Computed values

LDA on r2SCAN+rVV10 geometries run on free-standing (101) slab of polar orthorhombic (Pca21) Hf₀.₅Zr₀.₅O₂ with 8 cation layers, c as the polar axis, Hf layers alternating with Zr layers, each surface carrying 3 adsorbed HCl per 37 Å² (remark: not checked against measurements; it may have no barrier to the lower form; sensitive to the arrangement of H; only metastable) finished: vacuum level offset ΔE_vac (positive polar face minus negative polar face) = -0.45 eV